We ran PET-MAD-S 1.6 (machine-learned potential) on magnesium silicon arsenide (Cm, No. 8) and found that its lowest optical phonon at the zone centre (negative if imaginary) is 47.70 cm⁻¹.
When Ag5BrI4 (I4/mmm) (+2% biaxial strain in the (110) plane, other dimensions held) is calculated with HSE06 hybrid DFT, the computed smallest direct gap is 3.259 eV.